{"compound": "TiPd₂Pt₃", "space_group": "Cmmm, No. 65", "method": "DFT-r2SCAN", "energy of formation [eV per atom]": -0.63}
{"compound": "Ba₇La", "space_group": "Fm3̄m, No. 225", "method": "DFT-r2SCAN", "energy of formation [eV per atom]": 0.08}
{"compound": "C₂H₉Cl₂NNiO₄", "space_group": "P2₁, No. 4", "method": "r2SCAN+U+rVV10", "energy of formation [eV per atom]": -0.87}
{"compound": "LiBaSF", "space_group": "P4/nmm", "method": "DFT-r2SCAN", "energy of formation [eV per atom]": -2.76}
{"compound": "Y₂NbRh₅Ga₂", "space_group": "P4/mbm, No. 127", "method": "DFT-r2SCAN", "energy of formation [eV per atom]": -0.80}
{"compound": "Ca3Ag2Al", "space_group": "P4/mmm", "method": "DFT-r2SCAN", "energy of formation [eV per atom]": -0.25}
{"compound": "La₃BiPO", "space_group": "P2₁/m, No. 11", "method": "r2SCAN+rVV10", "energy of formation [eV per atom]": -2.08}
{"compound": "Au2In", "space_group": "Cmc21", "method": "DFT-r2SCAN", "energy of formation [eV per atom]": -0.18}
{"compound": "InSnTe₃", "space_group": "P3̄1m, No. 162", "method": "r2SCAN+rVV10", "energy of formation [eV per atom]": -0.26}
{"compound": "Ti2Ir3In2", "space_group": "R-3m", "method": "DFT-r2SCAN", "energy of formation [eV per atom]": -0.72}
{"compound": "Y₃AuGa₁₂", "space_group": "P4/mmm, No. 123", "method": "DFT-r2SCAN", "energy of formation [eV per atom]": -0.37}
{"compound": "CaMg₂In₃", "space_group": "P6₃/mmc, No. 194", "method": "DFT-r2SCAN", "energy of formation [eV per atom]": -0.27}